First-principles data

formula & space group & functional & remark & Pugh's ductility index (B/G) & longitudinal wave velocity [km s⁻¹] & transverse sound velocity [km s⁻¹] & v$_m$ [km s⁻¹] & Θ$_D$ [K] & theoretical minimum κ$_L$ [W m-1 K-1] \\
\hline
GaTi$_2$Zr$_2$C$_3$ & P6$_3$/mmc, No. 194 & r2SCAN meta-GGA & metallic, and in good metals electrons carry most of the heat & 1.29 & 7.71 & 4.76 & 5.26 & 656 & 1.7 \\